Simulation summary

Formula	Symmetry	Method	Remark	Energy of formation [eV/atom]
TiSn3S2Se6	P3m1	DFT (LDA)	doubtful: it includes the strain energy of another functional's geometry	-0.56
InAlGa₂As₂P₂	Pm	MACE-MPA-0 (machine-learned potential)	-	-0.37